Calculated properties

compound; space group; case; method; remark; E_surf [J/m²]
Sc₃AlIn₂N₆(100) surface; C2/m, No. 12; film 4.7 angstroms in thickness; PBE; doubtful: it includes the strain energy of another functional's geometry; 1.9